Simulation summary

Formula, Symmetry, Case, Theory, Remark, Result
α-tin monoxide, P4/nmm, Bi incorporated on the Sn sublattice, r2SCAN+rVV10, -, QTAIM charge of the Bi atom with the defect in the +1 charge state 1.72 e
β-Si3N4, P63/m, Bi on Si's site, DFT (r2SCAN), -, QTAIM charge of the Bi atom with the defect in the +1 charge state 2.18 e; QTAIM charge of the Bi atom with the defect in the 0 charge state 1.62 e; QTAIM charge of the Bi atom with the defect in the -1 charge state 1.61 e; QTAIM charge of the Bi atom with the defect in the -2 charge state 1.09 e; QTAIM charge of the Bi atom with the defect in the -3 charge state 0.60 e
Bi atom adsorbed on the surface of a freestanding 1T-ZrS2 monolayer, -, -, hybrid DFT (HSE06), "such sites, shapes and spins missed their lab check", "net atomic charge of Bi from Bader analysis, charge state +1 0.77 e; net magnetic moment from spin at q = 0 1 μ_B; d(Bi–S) to the nearest neighbour at q = 0 2.53 Å; z(Bi) − z(outer atomic plane), charge state q = 0 1.97 Å; net atomic charge of Bi from Bader analysis, charge state 0 0.43 e; net magnetic moment from spin at q = -1 0.0 μ_B"
ordered Ge0.25Si0.75, P-4m2, "Bi incorporated on the Si sublattice, ordered alloy, Wyckoff position 2g with 2 Si and 2 Ge neighbors at an average distance of 2.38 Å", DFT (r2SCAN), "may be far off, from a poor partition", QTAIM charge of the Bi atom with the defect in the +1 charge state -0.07 e
clean (2×4)-reconstructed (001) surface of InP with mixed dimers, -, "neutral Bi atom on P's site, cell cross-section 2.77 nm² parallel to the surface", r2SCAN+rVV10, -, Bader charge of the Bi atom (in the top atomic layer) -0.28 e; Bader charge of the Bi atom (in the third atomic layer) -0.48 e; Bader charge of the Bi atom (in the fifth atomic layer) -0.51 e; Bader charge of the Bi atom (in the seventh atomic layer) -0.53 e